Computed values

Within PBEsol, B2 CuPd (Pm-3m) is found to have an electron-phonon interaction constant lambda of 0.114 and a mean free path l_e of conduction electrons at 300 K of 27.58 nm.